Simulation summary

At the r²SCAN+rVV10 level, C18H30O24Zn3 (space group C2) shows an average electron effective mass of 25.00 m₀.